| Compound | Symmetry | Functional | Result |
|---|---|---|---|
| Ag2Al3 | Immm | r²SCAN | bulk modulus 100 GPa |
| tetragonal Zr₂V₆Sb₉ | P4/nmm | GGA-PBEsol | mass per unit volume 7.96 g/cm3; signed distance to the hull of all other phases (positive above) 27 meV atom⁻¹; total density of states (TDOS) at EF 0.65 per eV per atom |